Calculated properties

formula	space group	case	theory	remark	result
4H-SiC	P63mc	interstitial Fe, net spin 3 μB at charge +1 and 2 μB at charge 0, in a metastable form at charge +1	r2SCAN	the carrier changes its orbital on the way; from an extrapolated curve; such barriers missed their lab check, and real ones can be far lower	classical barrier to electron trapping by the defect in charge state +1, from configuration-coordinate curves 1.47 eV; classical hole capture barrier at charge 0 from the configuration coordinate diagram 0.41 eV
diamond cubic Si	Fd-3m	B on Si's site next to Zn on Si's site, net spin 1 μB at charge 0 and 0 μB at charge -1	HISS	the spin is unsure; from an extrapolated curve; such barriers missed their lab check, and real ones can be far lower	classical barrier to electron trapping by the defect in charge state 0, from configuration-coordinate curves 0.87 eV; classical hole capture barrier at charge -1 from the configuration coordinate diagram 0.09 eV
monoclinic HfO2	P21/c	Sn on Hf's site, net spin 1 μB at charge -1 and 0 μB at charge -2	HSE06	one charge is never the lowest (negative U); such barriers missed their lab check, and real ones can be far lower	classical barrier to electron trapping by the defect in charge state -1, from configuration-coordinate curves 0.02 eV; Marcus barrier for electron capture in charge state -1 0.01 eV
zincblende GaP	F4̄3m, #216	O(P)–Zn(Ga) pair, spin-polarized, total moment 1 μB at charge state -1 and 0 μB at charge state -2	r2SCAN	one charge is never the lowest (negative U); the pair isn't bound at some charges; one vibration describes it poorly; such barriers missed their lab check, and real ones can be far lower	classical barrier to electron trapping by the defect in charge state -1, from configuration-coordinate curves 0.09 eV
wurtzite GaN	P63mc	Mn on Ga's site, net spin 4 μB at charge 0 and 5 μB at charge -1	r2SCAN	such barriers missed their lab check, and real ones can be far lower	classical barrier to electron trapping by the defect in charge state 0, from configuration-coordinate curves 0.04 eV; Marcus barrier for electron capture in charge state 0 0.05 eV; Marcus activation energy for hole capture by the defect in charge state -1 0.29 eV
InGaZnO₄	P2/m, #10	Si(Ga)–V(O) pair, ordered-cation model, O site with local environment Ga×1, In×3, mean 2.15 Å, N↑ − N↓ equivalent to 0 μB at q = +3 and 1 μB at q = +2	r2SCAN	one charge is never the lowest (negative U); the pair isn't bound at some charges; from an extrapolated curve; such barriers missed their lab check, and real ones can be far lower	classical barrier to electron trapping by the defect in charge state +3, from configuration-coordinate curves 0.10 eV; Marcus barrier for electron capture in charge state +3 0.11 eV; Marcus activation energy for hole capture by the defect in charge state +2 0.31 eV
diamond-cubic Ge	Fd3̄m, #227	Mn(Ge) defect, spin-polarized, total moment 3 μB at charge state 0 and 4 μB at charge state -1	HSE06	may be a broken-symmetry spin state; from an extrapolated curve; such barriers missed their lab check, and real ones can be far lower	classical barrier to electron trapping by the defect in charge state 0, from configuration-coordinate curves 1.28 eV; classical hole capture barrier at charge -1 from the configuration coordinate diagram 0.24 eV
β-Si3N4	P63/m	Se on N's site, on the N site with 3 Si neighbours at a mean 1.73 Å, net spin 0 μB at charge +1 and 1 μB at charge 0, in a metastable form at charge +1	DD-r²SCAN	one charge is never the lowest (negative U); one vibration describes it poorly; from an extrapolated curve; such barriers missed their lab check, and real ones can be far lower	classical barrier to electron trapping by the defect in charge state +1, from configuration-coordinate curves 0.02 eV; Marcus barrier for electron capture in charge state +1 0.00 eV; Marcus activation energy for hole capture by the defect in charge state 0 0.44 eV
low quartz (SiO₂)	-	Kᵢ defect, net spin moment: 1 μB for charge 0, 0 μB for charge -1, metastable defect configuration for charge -1	HISS	one charge is never the lowest (negative U); one vibration describes it poorly; such barriers missed their lab check, and real ones can be far lower	classical barrier to electron trapping by the defect in charge state 0, from configuration-coordinate curves 0.19 eV; Marcus barrier for electron capture in charge state 0 0.16 eV; Marcus activation energy for hole capture by the defect in charge state -1 1.63 eV
beta-Ga₂O₃	C2/m, #12	C(O) defect, O site with 3 Ga ligands, mean bond length 1.91 Å, net spin moment 0 μB when the charge is +4 and 1 μB when it is +3, metastable geometry at charge +4	DD-r²SCAN	it has rearranged away from the named sites; one charge is never the lowest (negative U); an unsure charge correction; from an extrapolated curve; such barriers missed their lab check, and real ones can be far lower	classical barrier to electron trapping by the defect in charge state +4, from configuration-coordinate curves 0.23 eV
HfZrO4	Pc	Ga on Hf's site, net spin 2 μB at charge +1 and 1 μB at charge 0, in a metastable form at charge +1	r2SCAN	the same atoms are lower as another defect; one charge would lose its carrier to a band; the host also self-traps holes; from an extrapolated curve; such barriers missed their lab check, and real ones can be far lower	classical hole capture barrier at charge 0 from the configuration coordinate diagram 0.20 eV; Marcus activation energy for hole capture by the defect in charge state 0 0.22 eV
bixbyite In₂O₃	-	Bi(In) defect, In site with 6 O ligands, mean bond length 2.19 Å, net spin moment 0 μB when the charge is +2 and 1 μB when it is +1, metastable geometry at charge +2	HISS	from an extrapolated curve; such barriers missed their lab check, and real ones can be far lower	classical barrier to electron trapping by the defect in charge state +2, from configuration-coordinate curves 0.01 eV; Marcus barrier for electron capture in charge state +2 0.00 eV
zincblende SiGe	-	Ga(Si)–V(Si) pair, ordered alloy, total magnetic moment 1 μB for q = -2 and 0 μB for q = -3	HISS	the same atoms are lower as another defect; the pair isn't bound at some charges; such barriers missed their lab check, and real ones can be far lower	classical barrier to electron trapping by the defect in charge state -2, from configuration-coordinate curves 0.01 eV; Marcus barrier for electron capture in charge state -2 0.01 eV; Marcus activation energy for hole capture by the defect in charge state -3 1.99 eV
α-Al2O3	R-3c	interstitial Ru, net spin 0 μB at charge +2 and 1 μB at charge +1	DD-r²SCAN	the carrier changes its orbital on the way; from an extrapolated curve; such barriers missed their lab check, and real ones can be far lower	classical barrier to electron trapping by the defect in charge state +2, from configuration-coordinate curves 0.54 eV
HfSiO4	I41/amd	vacancy of Si, net spin 3 μB at charge +1 and 2 μB at charge 0	r2SCAN	the same atoms are lower as another defect; the spin is unsure; a real capture probably passes through an excited state; from an extrapolated curve; such barriers missed their lab check, and real ones can be far lower	classical hole capture barrier at charge 0 from the configuration coordinate diagram 0.02 eV; Marcus activation energy for hole capture by the defect in charge state 0 0.03 eV
B1 MgO	-	P(O) defect, spin-polarized, total moment 1 μB at charge state 0 and 0 μB at charge state -1	r2SCAN	the carrier changes its orbital on the way; from an extrapolated curve; such barriers missed their lab check, and real ones can be far lower	classical hole capture barrier at charge -1 from the configuration coordinate diagram 0.53 eV